Computed values

r2SCAN predicts that cubic sodium thioarsenate (Na3AsS4) (space group #217) has a magnetization M of 0.00 μB/atom.